First-principles data

bare, unpassivated (001) surface of the C54 polymorph of TiSi2, Mo atom (in Cl2MoO; bonded to O and 2 Cl, and to 2 Si and 2 Ti of the surface) of reacted MoOCl4 (split into Cl2Mo (on Si and Ti), O (on Si and Ti) and 2 × Cl (on Ti)), coverage 0.64 per nm²
functional: PBEsol ΔSCF on r2SCAN+rVV10 geometries
remark: its lab check passed, but had no case like this; the thin slab distorts; the surface is metastable, as it has a lower form; its calibration, in a metal, may not carry over; other products may be lower; less sure for a transition metal in a compound
Mo 3d5/2 binding energy (referenced to the Fermi level, calibrated to one measured line): 227.62 eV

bare hexagonal La2O3(0001), Mo atom (in F5Mo; bonded to 5 F, and to O of the surface) of reacted MoF6 (split into F5MoO (with O from the slab, on La) and F (on La)), coverage 0.83 per nm²
functional: r2SCAN ΔSCF on r2SCAN+rVV10 geometries
remark: its lab check passed, but had no case like this; its calibration, in a metal, may not carry over; other products may be lower; a little less sure, as it converged slowly; functionals disagree widely; less sure for a transition metal in a compound
Mo 3d5/2 BE (vs. E_vac of the adsorbate-free surface, one-point calibration to experiment): 237.84 eV

pristine (010) facet of β-phase Ga2O3, Mo atom (in ClMoO2; bonded to 2 O and Cl, and to 2 O of the surface) of reacted MoO2Cl2 (split into ClMoO2 (on Ga and O) and Cl (on Ga)), coverage 0.73 per nm²
functional: PBEsol ΔSCF on r2SCAN+rVV10 geometries
remark: its lab check passed, but had no case like this; the surface is metastable, as it has a lower form; its calibration, in a metal, may not carry over; other products may be lower; less sure, as electrons probably drifted into a level that the hole pulls down; functionals disagree widely; less sure for a transition metal in a compound
Mo 3d5/2 BE (vs. E_vac of the adsorbate-free surface, one-point calibration to experiment): 237.83 eV

GaN(10-10), with one F on each top Ga and one H on each top N, Mo atom (in Cl2MoO2; bonded to 2 O and 2 Cl, and to 2 F of the surface) of reacted MoO2Cl2 (turned into Cl2FMoO2 (with F from the slab, on F and Ga)), coverage 1.01 per nm²
functional: PBEsol ΔSCF on r2SCAN+rVV10 geometries
remark: its lab check passed, but had no case like this; its calibration, in a metal, may not carry over; other products may be lower; less sure, as electrons probably drifted into a level that the hole pulls down; functionals disagree widely; less sure for a transition metal in a compound
Mo 3d5/2 BE (vs. E_vac of the adsorbate-free surface, one-point calibration to experiment): 238.42 eV